Simulation summary

| Formula | Symmetry | Functional | Average volume per atom [Å^3/atom] |
|---|---|---|---|
| HgCdSeTe | R3m, #160 | r2SCAN meta-GGA | 32.4 |